{"formula": "amorphous Ga-Zn oxide (Ga:Zn = 1:5)", "case": "Zn atom (bonded to 5 O; 3.64 Å from the defect) at interstitial H (charge -1; as a hydroxyl; nearest metals Zn at 2.5 Å, Zn at 2.5 Å, Zn at 3.3 Å, Zn at 3.4 Å and Zn at 3.6 Å)", "xc": "r2SCAN meta-GGA", "remark": "such values missed their lab check; a learned potential made the glass; it may ionize in a larger cell; metals trap two of the electrons, and in HSE06 such forms are almost never as stable as charge +1", "C_Q(⁶⁷Zn) [MHz]": -29.8, "electric-field-gradient (EFG) asymmetry η": 0.54}
{"formula": "a-InZnO (In:Zn = 1:5)", "case": "Zn atom (neighbours O at 1.92, 1.95 and 2.00 Å; H at 1.63 Å; nearest metal Zn at 2.64 Å; 1.63 Å from the defect) at interstitial H (charge -1; as H on metal; nearest metals Zn at 1.6 Å, Zn at 1.7 Å, Zn at 2.9 Å, Zn at 3.2 Å and Zn at 3.2 Å)", "xc": "HSE06 on r2SCAN geometries", "remark": "such values missed their lab check; a learned potential made the glass; usually not the lowest form at this charge; includes a lasting rearrangement of the glass", "C_Q(⁶⁷Zn) [MHz]": 13.2, "electric-field-gradient (EFG) asymmetry η": 0.85}
{"formula": "a-GaZnO (Ga:Zn = 1:2)", "case": "Zn atom (bonded to 5 O; to 4 O without the defect; 3.46 Å from the defect) at an O vacancy (charge +2; the missing O was bonded to 1 Ga and 3 Zn; nearest metals Ga at 1.8 Å, Zn at 2.2 Å, Zn at 2.3 Å, Zn at 2.3 Å and Zn at 3.1 Å)", "xc": "r2SCAN meta-GGA", "remark": "such values missed their lab check; a learned potential made the glass", "C_Q(⁶⁷Zn) [MHz]": 15.3, "electric-field-gradient (EFG) asymmetry η": 0.57}
{"formula": "a-InZnO (In:Zn = 1:2)", "case": "Zn atom (bonded to 4 O at 1.87 to 2.09 Å), defect-free, melt-quenched sample 4", "xc": "HSE06 on r2SCAN geometries", "remark": "such values missed their lab check; a learned potential made the glass", "C_Q(⁶⁷Zn) [MHz]": -23.8}